Relaxed structures from a DFT study of S on Sb's site at the Ga core of the 90° Shockley partial in GaSb (F-43m)

They can include metastable forms and reference structures, such as a clean host or a free molecule. Learned potentials proposed many of the starting structures, and made any amorphous part.

The defect in the dipole's cell (Ga288SSb287, charge +1), relaxed in r2SCAN:
576
Lattice="21.2393 -21.3152 0.0118 23.7565 21.3152 -0.032 0 0 17.3492" pbc="T T T"
Sb 22.12 -18.209 0.011
Ga 24.6 -17.323 0.005
Sb 24.491 -14.665 0.005
Sb 16.972 -14.633 0.011
Ga 19.484 -13.75 0.013
Ga 26.956 -13.731 0.002
Sb 11.863 -11.062 0.004
Sb 19.444 -11.087 0.01
Sb 26.92 -11.088 -0.001
Ga 21.956 -10.212 0.005
Sb 21.987 -7.551 0.007
Sb 29.424 -7.571 -0.006
Ga 24.495 -6.662 0.003
Ga 31.914 -6.705 0.016
Ga 9.289 -6.624 0.022
Sb 31.965 -4.054 0.015
Sb 17.134 -3.984 0.01
Sb 24.618 -4 0.003
Ga 4.12 -3.103 0.038
Ga 19.683 -3.104 0.005
Ga 27.127 -3.1 -0.006
Sb 20.029 -0.458 0.003
Ga 1.231 0.449 0.029
Sb 22.863 3.105 -0.002
Sb 38.347 3.071 0.005
Sb 15.527 3.242 0.001
Ga 25.386 4.01 -0.003
Ga 40.845 4.022 -0.01
Ga 18.006 4.06 0.002
Sb 33.095 6.61 0.024
Sb 18.066 6.691 0.005
Sb 25.499 6.667 -0.001
Ga 28.02 7.545 0.004
Ga 35.619 7.547 -0.014
Ga 20.55 7.566 -0.002
Sb 13.117 10.18 -0.017
Sb 20.566 10.211 0.003
Sb 28.053 10.208 0.001
Ga 15.601 11.045 0.026
Ga 23.051 11.107 -0.005
Ga 30.568 11.094 0.016
Sb 23.003 13.762 -0.005
Sb 30.54 13.763 -0.002
Ga 18.044 14.575 -0.013
Ga 25.491 14.653 -0.002
Sb 25.386 17.31 -0.013
Ga 20.39 18.185 -0.011
Sb 3.779 -0.449 0.093
Ga 8.588 0.383 0.055
Ga 33.075 3.915 0.07
Sb 15.574 13.681 0.068
Ga 34.463 -3.26 0.188
Ga 14.96 0.686 0.344
Sb 34.983 -0.68 0.695
Ga 12.676 0.671 1.354
Sb 37.621 -0.652 1.919
Sb 13.22 -3.862 1.999
Sb 11.882 3.155 2.025
Sb 28.193 -14.642 2.149
Sb 30.624 -11.107 2.142
Ga 13.163 -6.55 2.094
Ga 15.858 -3.037 2.139
Sb 31.107 -0.499 2.121
Ga 26.29 0.459 2.092
Ga 42.512 0.475 2.139
Ga 7.035 4.032 2.113
Ga 14.291 4.153 2.132
Ga 9.415 7.581 2.094
Sb 18.387 -18.189 2.179
Ga 20.878 -17.294 2.182
Sb 20.752 -14.642 2.177
Ga 15.654 -13.789 2.179
Ga 23.248 -13.764 2.171
Sb 15.645 -11.1 2.17
Sb 23.202 -11.109 2.17
Ga 33.12 -10.289 2.159
Ga 10.613 -10.157 2.193
Ga 18.172 -10.207 2.179
Ga 25.692 -10.215 2.172
Sb 33.107 -7.663 2.164
Sb 25.716 -7.562 2.17
Sb 10.623 -7.46 2.183
Sb 18.207 -7.534 2.184
Ga 20.741 -6.662 2.176
Ga 28.208 -6.68 2.161
Sb 5.446 -3.977 2.196
Sb 20.878 -3.999 2.188
Sb 28.307 -4.023 2.161
Ga 37.997 -3.268 2.17
Ga 30.798 -3.157 2.186
Ga 23.405 -3.096 2.169
Ga 7.949 -3.022 2.201
Sb 16.424 -0.426 2.24
Sb 23.741 -0.447 2.15
Ga 18.918 0.45 2.2
Sb 4.594 3.093 2.169
Sb 19.155 3.104 2.172
Sb 26.642 3.105 2.152
Ga 36.93 3.873 2.164
Ga 21.651 4.002 2.169
Ga 29.211 3.967 2.161
Sb 29.294 6.642 2.163
Sb 36.878 6.586 2.151
Sb 21.762 6.657 2.167
Sb 14.351 6.761 2.168
Ga 31.837 7.506 2.206
Ga 16.846 7.563 2.174
Ga 24.259 7.561 2.167
Sb 16.848 10.194 2.189
Sb 24.296 10.22 2.166
Sb 31.861 10.201 2.18
Ga 19.323 11.088 2.171
Ga 26.799 11.113 2.167
Sb 19.278 13.734 2.171
Sb 26.774 13.775 2.163
Ga 21.749 14.637 2.165
Ga 29.28 14.675 2.171
Sb 21.641 17.29 2.154
Ga 24.109 18.195 2.154
Sb 23.776 20.854 2.157
Ga 35.58 -6.815 2.276
Ga 5.08 0.452 2.25
Sb 34.288 3.014 2.292
Sb 35.555 -4.184 2.377
Sb 7.671 -0.366 2.41
Ga 33.55 0.447 2.612
Sb 12.681 -0.384 3.876
Ga 12.069 -2.974 4.226
Sb 41.224 -0.458 4.245
Ga 29.876 0.448 4.241
Ga 38.648 0.462 4.201
Ga 10.671 4.103 4.223
Sb 10.655 6.731 4.249
Sb 24.482 -14.663 4.343
Sb 16.966 -14.646 4.343
Ga 19.481 -13.761 4.344
Ga 26.964 -13.786 4.336
Sb 19.443 -11.1 4.341
Sb 26.908 -11.138 4.335
Ga 29.386 -10.261 4.318
Ga 14.388 -10.155 4.329
Ga 21.956 -10.223 4.339
Sb 21.987 -7.564 4.338
Sb 29.379 -7.628 4.328
Sb 14.406 -7.461 4.302
Ga 31.876 -6.851 4.333
Ga 24.492 -6.665 4.335
Sb 31.879 -4.234 4.33
Sb 24.62 -4.009 4.329
Ga 19.626 -3.084 4.346
Ga 27.122 -3.111 4.326
Sb 27.391 -0.457 4.302
Ga 1.246 0.458 4.329
Sb 15.441 3.104 4.274
Sb 22.876 3.105 4.332
Sb 38.314 3.109 4.32
Sb 8.207 3.215 4.324
Ga 17.927 3.987 4.333
Ga 25.401 4.006 4.323
Ga 40.841 4.009 4.308
Sb 18.035 6.639 4.34
Sb 25.515 6.67 4.327
Ga 20.523 7.533 4.333
Ga 35.625 7.515 4.336
Ga 13.125 7.6 4.334
Ga 28.037 7.561 4.326
Sb 13.113 10.222 4.34
Sb 20.554 10.184 4.333
Sb 28.081 10.234 4.328
Ga 23.038 11.093 4.334
Ga 30.603 11.143 4.338
Sb 23.001 13.749 4.331
Sb 30.61 13.831 4.33
Ga 18.042 14.598 4.347
Ga 25.49 14.641 4.327
Sb 25.382 17.296 4.321
Ga 20.399 18.204 4.316
Sb 22.128 -18.205 4.35
Ga 24.604 -17.31 4.352
Sb 11.875 -11.099 4.355
Ga 16.955 -6.606 4.351
Ga 9.374 -6.494 4.36
Sb 39.209 -4.07 4.363
Sb 17.045 -3.933 4.36
Sb 9.4 -3.786 4.363
Ga 4.112 -3.117 4.356
Sb 3.756 -0.461 4.354
Sb 20.004 -0.439 4.418
Ga 15.166 0.435 4.387
Ga 22.554 0.454 4.356
Sb 30.438 3.064 4.357
Sb 33.09 6.597 4.407
Ga 15.613 11.032 4.366
Sb 15.594 13.659 4.407
Ga 34.286 -3.288 4.542
Ga 33.057 3.901 4.467
Ga 8.794 0.651 4.689
Sb 33.802 -0.693 5.067
Ga 11.078 0.653 5.686
Sb 31.152 -0.671 6.262
Sb 37.663 -0.499 6.433
Ga 42.489 0.459 6.421
Sb 11.823 3.138 6.37
Ga 9.426 7.567 6.438
Sb 18.359 -18.201 6.514
Ga 20.858 -17.309 6.518
Sb 20.739 -14.653 6.517
Sb 28.192 -14.633 6.524
Ga 23.238 -13.777 6.517
Ga 15.701 -13.737 6.512
Sb 15.668 -11.066 6.496
Sb 23.19 -11.12 6.512
Sb 30.628 -11.111 6.485
Ga 33.112 -10.253 6.519
Ga 10.614 -10.163 6.525
Ga 18.193 -10.196 6.508
Ga 25.681 -10.232 6.5
Sb 25.697 -7.581 6.504
Sb 33.103 -7.628 6.529
Sb 10.624 -7.467 6.522
Sb 18.225 -7.533 6.503
Ga 20.755 -6.662 6.505
Ga 28.189 -6.717 6.499
Ga 13.16 -6.554 6.493
Sb 28.256 -4.073 6.503
Sb 5.422 -4.012 6.517
Sb 20.895 -4.004 6.491
Sb 13.211 -3.863 6.483
Ga 30.743 -3.273 6.479
Ga 37.954 -3.165 6.508
Ga 23.42 -3.102 6.497
Sb 23.766 -0.455 6.512
Ga 26.271 0.477 6.492
Sb 4.595 3.106 6.512
Sb 19.135 3.095 6.503
Sb 26.623 3.12 6.502
Ga 7.047 4.044 6.53
Ga 14.307 4.009 6.457
Ga 21.645 3.989 6.495
Ga 29.172 4.006 6.495
Ga 37.035 4.003 6.53
Sb 21.757 6.649 6.5
Sb 14.328 6.656 6.481
Sb 29.279 6.67 6.505
Sb 36.943 6.675 6.509
Ga 16.814 7.526 6.508
Ga 24.259 7.546 6.496
Ga 31.814 7.546 6.542
Sb 16.836 10.167 6.531
Sb 24.293 10.205 6.498
Sb 31.853 10.227 6.516
Ga 19.318 11.059 6.501
Ga 26.797 11.093 6.496
Sb 19.287 13.704 6.498
Sb 26.763 13.755 6.493
Ga 21.748 14.644 6.493
Ga 29.267 14.646 6.492
Sb 21.647 17.303 6.487
Ga 24.118 18.206 6.486
Sb 23.799 20.868 6.466
Ga 35.588 -6.802 6.58
Sb 35.561 -4.171 6.649
Ga 7.913 -3.052 6.552
Ga 15.813 -3.001 6.554
Sb 7.336 -0.439 6.617
Ga 4.854 0.447 6.562
Ga 18.698 0.454 6.576
Sb 34.52 3.067 6.636
Sb 16.097 -0.345 6.726
Ga 35.237 0.494 6.946
Sb 11.074 -0.403 8.199
Ga 11.691 -2.983 8.54
Ga 30.143 0.451 8.544
Sb 14.433 -7.511 8.643
Sb 17.143 -3.984 8.646
Sb 27.559 -0.459 8.594
Sb 41.38 -0.464 8.625
Ga 38.898 0.442 8.553
Sb 30.476 3.094 8.636
Ga 10.68 4.077 8.556
Sb 10.644 6.704 8.605
Ga 13.127 7.554 8.644
Sb 22.12 -18.21 8.689
Ga 24.6 -17.324 8.693
Sb 24.491 -14.665 8.686
Sb 16.972 -14.633 8.685
Ga 19.484 -13.75 8.688
Ga 26.956 -13.731 8.676
Sb 11.864 -11.061 8.714
Sb 19.444 -11.087 8.683
Sb 26.92 -11.089 8.673
Ga 14.398 -10.189 8.671
Ga 21.956 -10.212 8.68
Ga 29.41 -10.217 8.653
Sb 21.987 -7.551 8.68
Sb 29.424 -7.571 8.669
Ga 24.495 -6.662 8.675
Ga 31.913 -6.705 8.691
Ga 9.292 -6.621 8.689
Ga 16.981 -6.645 8.679
Sb 31.964 -4.054 8.69
Sb 39.197 -4.1 8.652
Sb 24.618 -4 8.674
Ga 4.128 -3.104 8.684
Ga 19.69 -3.103 8.665
Ga 27.127 -3.1 8.667
Sb 20.033 -0.457 8.669
Ga 1.227 0.448 8.714
Ga 22.544 0.46 8.655
Sb 8.269 3.074 8.675
Sb 22.864 3.106 8.669
Sb 38.347 3.071 8.68
Sb 15.534 3.251 8.665
Ga 33.075 3.915 8.745
Ga 25.387 4.012 8.669
Ga 40.844 4.022 8.665
Ga 18.013 4.065 8.671
Sb 33.096 6.611 8.699
Sb 18.069 6.695 8.676
Sb 25.5 6.668 8.671
Ga 28.021 7.546 8.676
Ga 35.619 7.548 8.679
Ga 20.553 7.568 8.67
Sb 13.118 10.18 8.655
Sb 20.567 10.213 8.674
Sb 28.055 10.209 8.672
Ga 15.601 11.045 8.698
Ga 23.052 11.108 8.665
Ga 30.57 11.097 8.686
Sb 15.574 13.682 8.74
Sb 23.004 13.763 8.661
Sb 30.543 13.765 8.672
Ga 18.044 14.575 8.658
Ga 25.492 14.654 8.655
Sb 25.392 17.31 8.656
Ga 20.39 18.185 8.655
Sb 9.205 -3.965 8.783
Sb 3.775 -0.452 8.781
Ga 8.594 0.386 8.777
Ga 34.462 -3.26 8.863
Ga 14.994 0.69 8.988
Sb 34.983 -0.68 9.369
Ga 12.703 0.695 9.955
Sb 13.313 -3.873 10.592
Sb 37.621 -0.654 10.593
Sb 11.893 3.161 10.691
Sb 28.19 -14.634 10.829
Ga 23.247 -13.764 10.849
Sb 15.65 -11.103 10.845
Sb 23.202 -11.108 10.845
Sb 30.624 -11.107 10.818
Ga 33.122 -10.29 10.833
Ga 25.691 -10.212 10.845
Sb 33.108 -7.664 10.839
Sb 25.715 -7.559 10.843
Ga 28.208 -6.679 10.835
Ga 13.17 -6.559 10.788
Sb 28.305 -4.022 10.836
Ga 37.999 -3.269 10.842
Ga 23.407 -3.095 10.84
Ga 15.947 -3.022 10.797
Sb 31.106 -0.498 10.796
Sb 23.742 -0.445 10.823
Ga 26.291 0.46 10.766
Ga 42.505 0.474 10.814
Sb 4.604 3.072 10.849
Sb 19.164 3.113 10.843
Sb 26.643 3.107 10.826
Ga 36.931 3.868 10.842
Ga 7.032 4.043 10.8
Ga 21.659 4.005 10.841
Ga 29.212 3.969 10.835
Ga 14.3 4.162 10.796
Sb 29.295 6.645 10.837
Sb 36.881 6.581 10.832
Sb 21.763 6.658 10.84
Sb 14.354 6.767 10.839
Ga 9.416 7.581 10.77
Ga 16.849 7.567 10.845
Ga 24.259 7.558 10.839
Sb 24.289 10.215 10.839
Ga 19.324 11.09 10.843
Ga 26.791 11.102 10.836
Sb 19.278 13.734 10.843
Sb 26.745 13.761 10.829
Ga 21.749 14.636 10.833
Ga 29.242 14.656 10.828
Sb 21.633 17.288 10.822
Ga 24.097 18.193 10.817
Sb 23.765 20.851 10.833
Sb 18.385 -18.19 10.854
Ga 20.877 -17.294 10.857
Sb 20.752 -14.642 10.852
Ga 15.656 -13.792 10.855
Ga 18.177 -10.209 10.855
Ga 10.599 -10.115 10.895
Sb 18.217 -7.535 10.859
Sb 10.593 -7.387 10.891
Ga 35.581 -6.816 10.95
Ga 20.748 -6.66 10.85
Sb 5.386 -4.002 10.879
Sb 20.881 -3.996 10.854
Ga 30.797 -3.157 10.862
Sb 16.446 -0.402 10.906
Ga 5.098 0.421 10.943
Ga 18.94 0.46 10.871
Ga 31.839 7.509 10.881
Sb 16.849 10.197 10.861
Sb 31.859 10.208 10.855
Ga 7.899 -3.128 11.05
Sb 34.288 3.013 10.967
Sb 35.556 -4.185 11.05
Sb 7.706 -0.428 11.137
Ga 33.55 0.446 11.288
Sb 12.757 -0.235 12.534
Ga 12.786 -2.8 12.889
Sb 41.221 -0.461 12.92
Ga 29.876 0.449 12.916
Ga 38.646 0.457 12.876
Ga 10.682 4.102 12.896
Sb 10.658 6.729 12.922
Sb 22.127 -18.205 13.025
Ga 24.609 -17.321 13.026
Sb 24.483 -14.67 13.017
Sb 16.969 -14.648 13.017
Ga 19.482 -13.763 13.018
Ga 26.959 -13.777 13.011
Sb 11.875 -11.089 13.03
Sb 19.448 -11.101 13.016
Sb 26.906 -11.131 13.009
Ga 29.387 -10.26 12.993
Ga 14.394 -10.162 13.004
Ga 21.958 -10.221 13.014
Sb 21.992 -7.561 13.013
Sb 29.379 -7.627 13.003
Sb 14.424 -7.466 12.977
Ga 31.877 -6.852 13.007
Ga 24.495 -6.662 13.009
Ga 16.973 -6.604 13.026
Ga 9.221 -6.421 13.037
Sb 31.88 -4.235 13.005
Sb 39.209 -4.071 13.037
Sb 24.617 -4.006 13.005
Sb 17.079 -3.93 13.037
Ga 4.054 -3.134 13.027
Ga 19.653 -3.078 13.022
Ga 27.119 -3.11 13.001
Sb 3.74 -0.475 13.029
Sb 27.39 -0.455 12.977
Ga 1.236 0.459 13.003
Ga 22.559 0.456 13.032
Sb 22.877 3.106 13.007
Sb 30.437 3.065 13.032
Sb 38.315 3.102 12.995
Sb 8.217 3.216 12.999
Sb 15.472 3.164 12.95
Ga 17.96 4.014 13.008
Ga 25.402 4.005 12.998
Ga 40.84 4.007 12.982
Sb 18.044 6.659 13.015
Sb 25.511 6.668 13.002
Ga 20.532 7.541 13.008
Ga 35.623 7.518 13.011
Ga 13.128 7.601 13.008
Ga 28.033 7.555 13.001
Sb 13.114 10.222 13.014
Sb 20.553 10.189 13.007
Sb 28.066 10.226 13.002
Ga 15.614 11.032 13.04
Ga 23.037 11.091 13.009
Ga 30.588 11.12 13.013
Sb 22.99 13.745 13.005
Sb 30.529 13.806 13.004
Ga 18.044 14.597 13.022
Ga 25.476 14.632 13.002
Sb 25.337 17.285 12.994
Ga 20.399 18.202 12.989
S 8.972 -3.989 13.06
Sb 20.01 -0.433 13.095
Ga 15.252 0.517 13.065
Ga 33.057 3.9 13.142
Sb 33.09 6.598 13.081
Sb 15.595 13.659 13.081
Ga 34.288 -3.289 13.217
Ga 8.824 0.658 13.363
Sb 33.802 -0.695 13.742
Ga 11.088 0.649 14.4
Sb 31.152 -0.671 14.936
Sb 11.835 3.143 15.046
Ga 13.164 -6.565 15.149
Ga 7.83 -3.173 15.076
Sb 37.663 -0.501 15.109
Ga 42.485 0.458 15.095
Ga 14.317 4.018 15.143
Ga 9.428 7.565 15.113
Sb 23.792 20.867 15.139
Sb 18.358 -18.202 15.188
Ga 20.856 -17.309 15.191
Sb 20.739 -14.653 15.192
Sb 28.189 -14.624 15.194
Ga 23.238 -13.777 15.188
Ga 15.704 -13.74 15.185
Sb 15.674 -11.069 15.17
Sb 23.19 -11.119 15.186
Sb 30.629 -11.113 15.159
Ga 33.113 -10.254 15.195
Ga 18.198 -10.197 15.182
Ga 25.68 -10.228 15.176
Ga 10.598 -10.122 15.173
Sb 25.697 -7.578 15.18
Sb 33.104 -7.628 15.204
Sb 18.235 -7.534 15.178
Sb 10.591 -7.396 15.164
Ga 20.762 -6.659 15.181
Ga 28.19 -6.716 15.174
Sb 28.255 -4.072 15.177
Sb 5.336 -4.046 15.188
Sb 20.894 -4.002 15.178
Sb 13.284 -3.87 15.225
Ga 30.743 -3.273 15.153
Ga 37.957 -3.167 15.185
Ga 23.42 -3.101 15.177
Ga 15.885 -2.982 15.243
Sb 7.362 -0.51 15.235
Sb 23.765 -0.453 15.19
Ga 4.879 0.42 15.217
Ga 26.271 0.478 15.168
Sb 4.604 3.088 15.181
Sb 19.139 3.1 15.183
Sb 26.623 3.122 15.178
Ga 21.649 3.989 15.173
Ga 29.172 4.007 15.172
Ga 37.037 3.997 15.201
Ga 7.044 4.057 15.191
Sb 21.755 6.648 15.176
Sb 14.329 6.662 15.159
Sb 29.279 6.672 15.18
Sb 36.947 6.669 15.177
Ga 16.817 7.529 15.186
Ga 24.256 7.54 15.172
Ga 31.816 7.548 15.216
Sb 16.836 10.169 15.208
Sb 24.283 10.197 15.175
Sb 31.849 10.232 15.19
Ga 19.318 11.059 15.178
Ga 26.785 11.078 15.176
Sb 19.286 13.704 15.176
Sb 26.729 13.735 15.175
Ga 21.748 14.642 15.173
Ga 29.223 14.62 15.184
Sb 21.637 17.3 15.167
Ga 24.104 18.205 15.169
Ga 35.589 -6.803 15.255
Sb 35.563 -4.172 15.324
Ga 18.706 0.461 15.257
Sb 34.52 3.066 15.311
Sb 16.1 -0.322 15.414
Ga 35.237 0.493 15.621
Sb 11.085 -0.402 16.898
Ga 11.692 -2.984 17.236
Ga 38.899 0.442 17.229
Ga 30.143 0.451 17.218
Ga 10.681 4.07 17.232
Ga 14.398 -10.189 17.339
Ga 29.41 -10.217 17.327
Sb 14.433 -7.51 17.31
Ga 16.98 -6.645 17.344
Sb 39.197 -4.1 17.331
Sb 9.198 -3.968 17.292
Sb 27.559 -0.459 17.27
Sb 41.381 -0.464 17.303
Ga 22.54 0.458 17.333
Sb 8.266 3.071 17.319
Sb 30.476 3.094 17.311
Sb 10.644 6.699 17.281
Ga 13.125 7.553 17.324
